Formula, Symmetry, Case, Functional, Remark, Result
single W adatom on Rh(111) with both in-plane lattice constants reduced by 3%, -, -, RPBE, the same calculation in r2SCAN+rVV10 missed its lab check on metal adatoms, adsorption energy relative to the free atom (negative = bound) -5.643 eV
gaseous MoCl5(py), -, name: pentachloro(pyridine)molybdenum, binary-encounter-Bethe (BEB) theory on G0W0 levels//ωB97X-D3(BJ), not checked against measurements, peak electron-impact total ionization cross section (TICS) 36.1 Å²; electron ionization (EI) cross-section peak energy 70 eV
V_Si-2H complex near the Si4O5N2/Si(001) interface, -, "depth in Si = 1.0 Å, relative to interface 1", TASK, one site in one model; one charge is only metastable; the same calculation in HSE06 missed its lab check, (+2/+1) charge transition level above the Si VBM -0.30 eV; (-1/-2) charge transition level above the Si VBM 1.44 eV
NbAl3, "I4/mmm, #139", "zinc diffusion via vacancies, occupying the Al lattice site, associated with a missing Al atom", RPBE on r2SCAN geometries, not checked against measurements, "vacancy–solute binding energy, positive for attraction -0.07 eV"
amorphous In-Ga mixed oxide with a molar In-to-Ga ratio of 1:1, -, "O atom (bonded to 1 In and 2 Ga; 3.05 Å from the defect) at interstitial H (charge +1; as a hydroxyl; nearest metals Ga at 2.5 Å, In at 2.6 Å, Ga at 2.6 Å, Ga at 2.7 Å and In at 2.8 Å)", r2SCAN, "not checked against measurements; a learned potential made the glass; includes a lasting rearrangement of the glass; without the cell's charged background, about 0.2 eV higher per unit of positive charge; with the core hole its sign may differ", O 1s BE shift (initial state only) vs. mean O BE of the defect-free film 0.24 eV; initial-state chemical shift of the O 1s XPS binding energy from the same atom's defect-free value -0.07 eV
S substituting for one Ti atom 4.2 Å below the (100) surface of TiN, -, -, rev-vdW-DF2, -, vertical position of S above the clean surface's outermost atoms -3.60 Å; distance of S from the ideal lattice position 0.65 Å; S–N NN distance 2.15 Å; S–Ti NN distance 2.40 Å; Bader charge of the sulfur atom -0.42 e; greatest distance moved by a host atom 0.69 Å
inward H diffusion step at the Ti5Si3(0001) surface terminated by Si and Ti, -, "θ_H = 10.4 nm⁻² (5 atoms/cell), least-bound atom, IS: lowest subsurface minimum at depth ≤ 2.15 Å, FS: lowest minimum at depth 2.15–4.3 Å, rest of the adlayer still adsorbed", r2SCAN+rVV10 on rescaled rev-vdW-DF2 geometries, not checked against measurements; the slab may have a lower magnetic state, overall classical barrier height (ZPE excluded) 0.39 eV
atomic H on CH3-precovered Ru(10-15) (7.4 CH3/nm²), -, A = 1.35 nm², optB88-vdW//rev-vdW-DF2, the same calculation in rev-vdW-DF2 missed its lab check on clean surfaces, "H2(g)-referenced formation energy -0.36 eV; change in adsorbate binding energy from the clean surface (positive = weakened, negative = strengthened) 0.25 eV"
oxygen vacancy (V_O) close to the interface of ZnO(11-20) with amorphous Al2O3, -, "2.1 Å inside amorphous Al2O3 from interface 1, site coordinated by 3 Al, Fermi level at the valence band maximum of ZnO, relative to O2 molecules", HSE06, one site in one model; not converged with the cell's size; a lower structure may be missing; not checked against measurements, formation energy of the +2 charge state -1.51 eV
NiAl, "Pm-3m, #221", "calcium diffusion via vacancies, occupying the Al lattice site, associated with a missing Al atom", r2SCAN, this method missed its lab check, diffusion activation energy at constant vacancy concentration 1.74 eV
"wz-GaN:Mg,Ti with 8.33% Mg and 8.33% Ti as percentages of all cation sites", -, "(0001) film, equibiaxial strain 0%, one SQS realization (Ga40Mg4Ti4N48), lowest unconstrained path found for polarization switching in 48 f.u.", HSE06 on r2SCAN+rVV10 geometries, -, computed bandgap (at the transition state) 3.01 eV
an As vacancy near the interface of Al2O3 on In-terminated InAs(001), -, "2.0 Å into the InAs from interface 1, the upper cation-terminated (001) face of InAs against Al2O3, at a site bonded to 4 In", TASK, one site in one model; one charge is only metastable; a nearby site is lower; a lower state of another sort isn't counted; includes a wider rearrangement of the stack; the defect moves or rebonds away from this site; not converged with the cell's size; the same calculation in HSE06 missed its lab check, "trap energy E_T − E_V for the +2/+1 transition, with respect to the InAs valence band -0.10 eV; trap energy E_T − E_V for the +1/-1 transition, with respect to the InAs valence band 0.91 eV"